Computed values

- Ac2GeCl2 (P-3m1): HSE06 hybrid DFT calculated Eg 1.04 eV
- RbKFe2I8 (C2/m): r2SCAN+U+rVV10 calculated Eg 1.50 eV
- tetragonal strontium zirconate (I4/mcm): GW (G₀W₀@r2SCAN) calculated Eg 5.83 eV
- HfTiN (C2/m): HSE06 hybrid DFT calculated Eg 0.00 eV
- BaNp2F8 (C2/m): r2SCAN meta-GGA calculated Eg 2.05 eV
- Ba2SrV2O8 (R3m): HSE06 hybrid DFT calculated Eg 5.35 eV
- CrRhSe4 (C2/m): r2SCAN+rVV10 calculated Eg 0.00 eV
- MnRh2Se4 (Fd-3m): HSE06 hybrid DFT calculated Eg 1.45 eV
- KAgFeBr5 (C2/c): r2SCAN+U+rVV10 calculated Eg 0.88 eV
- CaAgIrF6 (P-31c): r2SCAN meta-GGA calculated Eg 2.41 eV
- La2I3Cl3 (P-6): r2SCAN+rVV10 calculated Eg 3.11 eV
- KNaEuNbO5 (P4/nmm): HSE06 hybrid DFT calculated Eg 3.53 eV
- FePa(PO4)2 (P-1): HSE06 hybrid DFT calculated Eg 2.95 eV
- Mg3In4Ga (I4/mmm): r2SCAN meta-GGA calculated Eg 0.00 eV
- Y12Ni6Pd (Im-3): r2SCAN meta-GGA calculated Eg 0.00 eV
- Ca2MgSbN (P4/mmm): HSE06 hybrid DFT calculated Eg 0.00 eV